When Ir(001)/fluorite-structured CeO2(111) is calculated with r2SCAN+rVV10 (remark: this method failed a lab check: a work of adhesion's change between two substrates), the reversible work per unit area to separate the interface into two free surfaces is 1.81 J/m^2, the work of adhesion W_ad (at most 2γ_metal) is 1.81 J/m^2 and the contact angle is 119 degrees.